| compound | symmetry | functional | result |
|---|---|---|---|
| rhombohedral Ga4AlNAs4 | R3m | r2SCAN meta-GGA | lowest zone-center optical phonon frequency (negative if imaginary) 44.25 cm⁻¹ |
| monoclinic NbCdI4 | C2/m | HISS | calculated Eg 0.00 eV |